Calculated properties

At the MACE-MPA-0 (machine-learned potential) level, Y2AgSn (space group Amm2) shows a G_Hill of 22.51 GPa, an E_Hill of 59.27 GPa, a Voigt-Reuss-Hill Poisson ratio ν_VRH of 0.316, a longitudinal sound velocity vl (polycrystalline) of 3.662 km/s, a shear sound speed (polycrystalline) of 1.897 km/s and a Debye temperature from elastic constants of 211.2 K.

According to SevenNet-0 (machine-learned potential), Zr2Ta2CN (space group P2/m) has a G_Hill of 58.51 GPa, an E_Hill of 158.6 GPa, a Voigt-Reuss-Hill Poisson ratio ν_VRH of 0.356, a longitudinal sound velocity vl (polycrystalline) of 5.021 km/s, a shear sound speed (polycrystalline) of 2.376 km/s and a Debye temperature from elastic constants of 321.1 K.

According to PET-OMat-S (machine-learned potential), La3TeS2 (space group P-3m1) has a G_Hill of 29.92 GPa, an E_Hill of 78.25 GPa, an elastic stiffness coefficient c11 of 105.9 GPa, an elastic stiffness coefficient c12 of 38.58 GPa, an elastic stiffness coefficient c13 of 57.97 GPa and an elastic stiffness coefficient c33 of 89.32 GPa.

According to PBEsol, AlIn3P3As (space group Pm) has a G_Hill of 32.79 GPa, an E_Hill of 84.75 GPa, a Voigt-Reuss-Hill Poisson ratio ν_VRH of 0.292, a HV (empirical estimate) of 4.951 GPa and a longitudinal sound velocity vl (polycrystalline) of 4.961 km/s.

According to PET-OMAD-S (machine-learned potential), In3PAsSb (space group C2221) has a G_Hill of 24.03 GPa, an E_Hill of 62.53 GPa, a Voigt-Reuss-Hill Poisson ratio ν_VRH of 0.301, a HV (empirical estimate) of 3.629 GPa, a longitudinal sound velocity vl (polycrystalline) of 3.940 km/s and a shear sound speed (polycrystalline) of 2.103 km/s.

At the PET-OMAD-S (machine-learned potential) level, Cd2Hg2SSeTe2 (space group Amm2) shows a G_Hill of 12.90 GPa, an E_Hill of 35.42 GPa, a highest zone-center phonon frequency of the computed cell of 227.3 cm⁻¹, a mixing energy relative to Hg4SSeTe2 and Cd4SSeTe2 in the Amm2 structure of 3.801 meV/atom, a Voigt-Reuss-Hill Poisson ratio ν_VRH of 0.373 and a longitudinal sound velocity vl (polycrystalline) of 3.065 km/s.

According to PET-OMat-S (machine-learned potential), Zn4Se2STe (space group Pm) has a G_Hill of 25.52 GPa, an E_Hill of 66.01 GPa, a highest zone-center phonon frequency of the computed cell of 269.5 cm⁻¹, a Voigt-Reuss-Hill Poisson ratio ν_VRH of 0.293, a longitudinal sound velocity vl (polycrystalline) of 4.190 km/s and a shear sound speed (polycrystalline) of 2.265 km/s.

At the PET-MAD-S 1.6+D3(BJ) (machine-learned potential) level, Hf2PtS4Se2 (space group C2/m) shows a G_Hill of 18.03 GPa, an E_Hill of 45.78 GPa and a Voigt-Reuss-Hill Poisson ratio ν_VRH of 0.269.

According to PBEsol, Al7N2P5 (space group R3m) has a G_Hill of 44.79 GPa, an E_Hill of 116.9 GPa, an elastic stiffness coefficient c11 of 154.2 GPa, an elastic stiffness coefficient c12 of 70.00 GPa and an elastic stiffness coefficient c13 of 59.33 GPa.

According to PBEsol, Hg4S3Se (space group P3m1) has a G_Hill of 15.29 GPa, an E_Hill of 42.12 GPa, an elastic stiffness coefficient c11 of 79.09 GPa, an elastic stiffness coefficient c12 of 50.17 GPa, an elastic stiffness coefficient c13 of 41.68 GPa and an elastic stiffness coefficient c33 of 90.57 GPa.

At the PET-OMat-S (machine-learned potential) level, La3Pt6CuAu2 (space group C2/m) shows a G_Hill of 21.10 GPa, an E_Hill of 59.84 GPa, a highest zone-center phonon frequency of the computed cell of 160.5 cm⁻¹, a Voigt-Reuss-Hill Poisson ratio ν_VRH of 0.418, a longitudinal sound velocity vl (polycrystalline) of 3.208 km/s and a shear sound speed (polycrystalline) of 1.203 km/s.

At the PET-OMAD-S (machine-learned potential) level, Sr3Ca3SnS8 (space group R-3m) shows a G_Hill of 29.97 GPa, an E_Hill of 74.79 GPa, an elastic stiffness coefficient c11 of 85.55 GPa, an elastic stiffness coefficient c12 of 28.06 GPa, an elastic stiffness coefficient c13 of 32.89 GPa and an elastic stiffness coefficient c33 of 86.31 GPa.

According to PET-OMat-S (machine-learned potential), CuBSe2 (space group C2/m) has a G_Hill of 16.17 GPa, an E_Hill of 41.09 GPa, a Voigt-Reuss-Hill Poisson ratio ν_VRH of 0.271, a longitudinal sound velocity vl (polycrystalline) of 3.187 km/s, a shear sound speed (polycrystalline) of 1.786 km/s and a Debye temperature from elastic constants of 221.7 K.

At the PET-MAD-S 1.6 (machine-learned potential) level, RbKAu2SeS (space group Amm2) shows a G_Hill of 7.09 GPa, an E_Hill of 18.54 GPa, a Voigt-Reuss-Hill Poisson ratio ν_VRH of 0.308, a longitudinal sound velocity vl (polycrystalline) of 2.118 km/s, a shear sound speed (polycrystalline) of 1.116 km/s and a Debye temperature from elastic constants of 118.8 K.

At the r2SCAN level, LaYO3 (space group P21/m) shows a G_Hill of 39.36 GPa, an E_Hill of 107.2 GPa, a Voigt-Reuss-Hill Poisson ratio ν_VRH of 0.361, a longitudinal sound velocity vl (polycrystalline) of 5.436 km/s and a shear sound speed (polycrystalline) of 2.532 km/s.

At the SevenNet-l3i5 (machine-learned potential) level, Mg5SSe3Te (space group R3m) shows a G_Hill of 18.14 GPa, an E_Hill of 47.65 GPa, an elastic stiffness coefficient c11 of 72.93 GPa, an elastic stiffness coefficient c12 of 31.60 GPa, an elastic stiffness coefficient c13 of 25.48 GPa and an elastic stiffness coefficient c33 of 72.37 GPa.